Calculated properties

benzene adsorbed on amorphous SiO2 with 4.1 F per nm² (adsorbed as the whole molecule, 0.69 per square nanometre) was studied in r²SCAN+rVV10 (remark: one small patch, and a learned potential made the glass; the surface is metastable, as it has a lower form), where its surface preparation energy (distortion to the adsorption geometry) equals 0.02 eV, its distortion energy of the adsorbate, E_dist,ads equals 0.00 eV, its interaction energy between the distorted adsorbate and distorted surface equals -0.54 eV and its non-local van der Waals contribution to the adsorption energy equals -0.41 eV.